DFT results

cleavage of HCN* into CN* and H* on Ir(111) with 6.8 CN per nm² preadsorbed, 1.03 nm² cell / r2SCAN+rVV10//rev-vdW-DF2 (remark: not checked against measurements; the layer rearranges into a higher form than its reference, and a lower one may exist; the search may have missed a lower arrangement of the layer) / surface reaction energy ΔE, each adsorbate in its own cell: 1.35 eV
bixbyite-structure In2O3(111) surface hydroxylated with 3.4 bridge-bonded OH per nm², reaction O-InMe2* + OH → O-InMe(OH)* + Me (ligand's substitution by a radical; following O-H* + InMe3 → O-InMe2* + CH4; the grafted In is bonded to one O and one OH of the surface), 1.78 nm² cell / RPBE//r2SCAN+rVV10 (remark: not checked against measurements) / energy change from the separated reactants to the separated products, at the energetically preferred site found: -1.53 eV / reaction energy ΔE, separated reactants → adsorbed products (before desorption): -1.17 eV
α-Al2O3(0001) slab with a fluorinated surface holding 15.3 F per nm², ligand transfer F* + BI3 → I* + BFI2, which hands I to a top Al atom (originally bonded to 3 O and 3 F), 1.37 nm² cell / rev-vdW-DF2//r2SCAN+rVV10 (remark: not checked against measurements; a surface atom is also pulled from its site) / reaction energy before product desorption, relative to the separated reactants: 1.49 eV
loss of CO from adsorbed Rh(acac)(CO)2, giving Rh(acac)(CO)* and CO*, on Rh(100), acac: acetylacetonate / r2SCAN+rVV10//rev-vdW-DF2 (remark: this method puts whole depositions too far uphill) / surface reaction energy ΔE, each adsorbate in its own cell: -0.06 eV
reaction H2* → 2 H* on Al-terminated θ-CuAl2(001) precovered with 4.8 N(CH3)2 per nm², 1.46 nm² cell / optB88-vdW//rev-vdW-DF2 (remark: not checked against measurements; the surface itself rearranges; the search may have missed a lower arrangement of the layer) / surface reaction energy ΔE, each adsorbate in its own cell: -0.07 eV
H atom transfer from adsorbed CH3CH(CH2)CH3 to the Al-terminated NiAl(100) surface, leaving CH3C(CH2)CH3* / RPBE//rev-vdW-DF2 (remark: not checked against measurements) / surface reaction energy ΔE, each adsorbate in its own cell: -0.08 eV
amorphous GeSe2, reaction Se-Se + CH3OH → Se-OCH3 + H-Se of one molecule with one Se-Se bond, at one 2.36 Å bond picked for a low transition state, with the attacked Se bonded to 1 Ge and 1 Se, and the leaving Se to 1 Se and 1 Ge at an angle of 101° to the bond / r2SCAN on r2SCAN+rVV10 geometries (remark: the same calculation in r2SCAN+rVV10 missed its lab check on reaction energies; a learned potential made the glass) / reaction energy relative to the gas-phase molecule and the pristine glass (negative = exothermic): 1.39 eV
Al2SiO5 in the amorphous state, reaction Al-O + HCl → Al-Cl + H-O of one molecule with one Al-O bond, at one 1.81 Å bond picked as typical, with the attacked Al bonded to 4 O, and the leaving O to 1 Si and 2 Al at angles of 112° and 122° to the bond / r2SCAN+rVV10 (remark: this method missed its lab check on reaction energies; a learned potential made the glass; other bonds change too; the search is unsure in glasses with a metal) / reaction energy relative to the gas-phase molecule and the pristine glass (negative = exothermic): 1.28 eV